First-principles data

When Y2ScCu [#99] is calculated with r2SCAN meta-GGA, the nearest-neighbour bond length d(Sc–Cu) is 2.79 Å, the nearest-neighbour bond length d(Y–Cu) is 3.04 Å and the nearest-neighbour bond length d(Y–Sc) is 3.21 Å. When La4Te3S4 [#12] is calculated with r²SCAN+rVV10, the NN Te–Te separation is 2.81 Å, the nearest-neighbour bond length d(La–S) is 2.83 Å and the nearest-neighbour bond length d(La–Te) is 3.25 Å. When Sr6IrAu3 [P21/c] is calculated with r2SCAN meta-GGA, the nearest-neighbour bond length d(Sr–Ir) is 2.89 Å and the nearest-neighbour bond length d(Sr–Au) is 3.09 Å. When HfZr2Ni3PdAs4 [#6] is calculated with r2SCAN meta-GGA, the nearest-neighbour bond length d(Ni–As) is 2.38 Å, the nearest-neighbour bond length d(Pd–As) is 2.48 Å, the nearest-neighbour bond length d(Hf–As) is 2.59 Å and the nearest-neighbour bond length d(Zr–As) is 2.72 Å. We ran r²SCAN+U on CuHgPtO4 [Imma] and found that its nearest-neighbour bond length d(Cu–O) is 1.98 Å, its nearest-neighbour bond length d(Pt–O) is 2.02 Å and its nearest-neighbour bond length d(Hg–O) is 2.23 Å. We ran r2SCAN meta-GGA on K3NpO4(O2)2 [#14] and found that its NN O–O separation is 1.33 Å, its nearest-neighbour bond length d(Np–O) is 1.88 Å and its nearest-neighbour bond length d(K–O) is 2.67 Å. When AgMg2F5 [Cmcm] is calculated with r2SCAN meta-GGA, the nearest-neighbour bond length d(Mg–F) is 1.96 Å and the nearest-neighbour bond length d(Ag–F) is 2.39 Å. We ran r²SCAN+rVV10 on La3NSe3 [#12] and found that its nearest-neighbour bond length d(La–N) is 2.27 Å and its nearest-neighbour bond length d(La–Se) is 2.90 Å.